| crystal | space group | theory | remark | magnetization M [μB per atom] |
|---|---|---|---|---|
| Sr5Ta4O15 | P-3m1 | HSE06 | - | 0.00 |
| Cu3SiO4 | I-42m, no. 121 | r2SCAN+U | - | 0.00 |
| HoFe3Ge2 | P63/mmc, no. 194 | r2SCAN | 4f moments left out; the magnetic order is undecided | 0.00 |
| rubidium beryllium phosphate (RbBePO4) | Pna21, no. 33 | r2SCAN | - | 0.00 |
| CaSn4Te5 | Immm | r2SCAN+rVV10 | - | 0.00 |
| Ba3SnN | P21/c, no. 14 | HSE06 | - | 0.00 |
| LiMgIrSn | F-43m, no. 216 | r2SCAN | - | 0.00 |
| LaRh2B2C | I4/mmm, no. 139 | r2SCAN | - | 0.00 |
| Ba2Cd3Bi4 | Cmce, no. 64 | r2SCAN | - | 0.00 |
| Fe2TiGa | Fm-3m, no. 225 | r2SCAN | - | 0.92 |
| K3Nb(O2)4 | I-42m | r2SCAN | - | 0.00 |
| Sr2CuO4 | I4/mmm, no. 139 | r2SCAN | - | 0.00 |
| SnP2Se3S3 | R3 | r2SCAN+rVV10 | - | 0.00 |
| SnSb3 | R-3m, no. 166 | r2SCAN | - | 0.00 |
| TbPdCu4 | P-6m2 | r2SCAN | 4f moments left out | 0.00 |
| BaCu | P63/mmc, no. 194 | r2SCAN+rVV10 | - | 0.00 |
| CsSmCdSe3 | Cmcm, no. 63 | r2SCAN+rVV10 | 4f moments left out | 0.00 |
| V3GeN | Cmcm, no. 63 | PBEsol | - | 0.00 |
| L12 PuPt3 | - | r2SCAN | - | 1.09 |
| Ac5Sb4Te | Immm | r2SCAN+rVV10 | - | 0.00 |
| Mg2Pd3In3 | R-3m, no. 166 | MS2 | - | 0.00 |
| Ca3Zn4Ge4 | Immm, no. 71 | r2SCAN | - | 0.00 |
| LaZnSn | P63/mmc, no. 194 | rev-vdW-DF2 | - | 0.00 |
| Y2Pt | Pnma, no. 62 | r2SCAN | - | 0.00 |
| chalcopyrite copper gallium telluride | I-42d, no. 122 | r2SCAN+rVV10 | - | 0.00 |
| PdTi2Se4 | C2/m, no. 12 | r2SCAN+rVV10 | - | 0.00 |
| ScV2O6 | Cm, no. 8 | r2SCANh | - | 0.00 |
| Ba4InSbO8 | Cmmm, no. 65 | r2SCAN | - | 0.00 |
| Cs2Li2TiO4 | P-1 | r2SCAN+rVV10 | - | 0.00 |
| potassium zinc phosphate (KZnPO4) | Pna21, no. 33 | r2SCAN | - | 0.00 |
| ordered In0.5Ga0.5O | R-3m, no. 166 | r2SCANh | - | 0.00 |
| PrInO3 | Pnma | r2SCAN | 4f moments left out | 0.00 |